When a Zn atom (bonded to 4 O at 1.94 to 2.03 Å) in amorphous GaZnO_x (Ga/Zn = 1/1) (quenched structure 5, no defects) is calculated with HSE06 on r²SCAN geometries (remark: such values missed their lab check; a learned potential made the glass; the sign means little, as η is near 1), the quadrupole coupling C_Q of ⁶⁷Zn is -17.3 MHz.

When Cl on C's site next to P on Si's site in 4H-SiC in P63mc (4H polytype, charge +1, spin 1/2, on the hexagonal site of C and the hexagonal site of Si, about Cs symmetry, nucleus: C with 4 Si at 1.86 to 1.89 Å, 4.39 Å from the atom with the most spin, mean of 2 alike) is calculated with HSE06, the principal ¹³C hyperfine value (smallest in size) is 22.7 MHz, the principal ¹³C hyperfine value (middle in size) is 22.8 MHz, the principal ¹³C hyperfine value (largest in size) is 26.0 MHz and the core-polarization part of the isotropic ¹³C hyperfine coupling is -0.49 MHz.

When a Zn atom (bonded to 5 O; 2.73 Å from the defect) at an O vacancy with one H 2.2 Å away (charge -1; as H on metal; the missing O was bonded to 1 In and 3 Zn; the metals nearest to the vacant site are Zn at 1.6 Å, In at 1.9 Å, Zn at 2.1 Å, Zn at 2.2 Å and Zn at 3.2 Å) in amorphous InZnO_x (In/Zn = 1/3) is calculated with r2SCAN (remark: not checked against measurements; a learned potential made the glass; the structure isn't a minimum in HSE06; it may ionize in a larger cell; metals trap two of the electrons, and in HSE06 such forms are almost never as stable as charge +1; without the cell's charged background, about 0.2 eV higher per unit of positive charge; with the core hole its sign may differ), the initial-state Zn 1s binding-energy shift (relative to its element's mean in the defect-free film) is -0.21 eV and the initial-state Zn 1s binding-energy shift (relative to the same atom without the defect) is -0.04 eV.

When Sb on Be's site in wurtzite BeO in P63mc (charge +3) is calculated with r2SCAN (remark: its structure depends on the supercell's size), the displacement of Sb from the lattice site is 0.21 Å.

When a single tungsten adatom at a close-packed step of Rh(100) is calculated with RPBE (remark: the same calculation in r2SCAN+rVV10 missed its lab check on barriers; the adatom is metastable, as it's lower once it enters or rearranges the surface), the hopping barrier on the upper terrace is 1.584 eV, the hopping barrier along the step's foot is 0.974 eV, the barrier for descending the step by a hop, from its upper edge is 1.992 eV, the Ehrlich-Schwoebel barrier by a hop (descent saddle less terrace saddle) is 0.735 eV, the barrier for descending the step by exchange, from its upper edge is 0.342 eV and the Ehrlich-Schwoebel barrier by exchange (descent saddle less terrace saddle) is -0.915 eV.

We ran HSE06 on r²SCAN geometries on an O atom (bonded to 2 In, 1 Ga and 1 Zn at 1.96 to 2.25 Å) in amorphous oxide with a metal composition of In:Ga:Zn = 2:1:3 (quenched structure 3, no defects) (remark: such values missed their lab check; a learned potential made the glass) and found that its quadrupole coupling C_Q of ¹⁷O is 1.71 MHz.

When the reaction S-H* + TiCl4 → S-TiCl3* + HCl (first ligand exchange) on 2×1-reconstructed Ge(100) with SH and H sharing each dimer and no alternation of the SH side along the row (periodic surface cell, 1.28 nm²) is calculated with HSE06-D3(BJ)//r²SCAN+rVV10 (remark: r2SCAN+rVV10 missed its lab check on barriers), the activation barrier (from the adsorbed state) is 0.80 eV, the transition-state energy (relative to the separated reactants) is 0.13 eV, the reverse barrier (from the adsorbed products) is 0.07 eV and the overall barrier (largest rise from any state to a later one, desorption included) is 0.80 eV.

We ran r²SCAN ΔSCF on r²SCAN+rVV10 geometries on a C atom (in C5H7O2; bonded to O and 2 C; one of 2 alike) of reacted acetylacetone (enol) (split into C5H7O2 (on Y) and H (on O)) on hydroxylated cubic bixbyite Y2O3(111) (3.1 bridging OH/nm²) (at a coverage of 0.52/nm²) (remark: its lab check passed, but had no case like this; other products may be lower; less sure, as electrons probably drifted into a level that the hole pulls down) and found that its core-level C 1s binding energy (from the vacuum level of the adsorbate-free surface, calibrated to one measured line) is 291.18 eV.